Calculated properties

[r²SCAN] In5Ir2Sc4 (P2/m), Mössbauer hyperfine parameters of 193Ir: quadrupole splitting (Ir) = 3.60 mm/s, field gradient Vzz (Ir) = 23.3 ×10²¹ V/m², field gradient's asymmetry (Ir) = 0.12
[r²SCAN] Ag3AuZn (C2/m), 197Au Mössbauer spectrum: quadrupole splitting (Au) = -0.70 mm/s, field gradient Vzz (Au) = -5.92 ×10²¹ V/m², field gradient's asymmetry (Au) = 0.87
[r²SCAN] Al6IrRh5 (Cmmm), Mössbauer hyperfine parameters of 193Ir: quadrupole splitting (Ir) = -0.19 mm/s
[r²SCAN] IrRh2YC (P4/mmm), Mössbauer hyperfine parameters of 193Ir: quadrupole splitting (Ir) = -1.87 mm/s, field gradient Vzz (Ir) = -12.2 ×10²¹ V/m², field gradient's asymmetry (Ir) = 0.00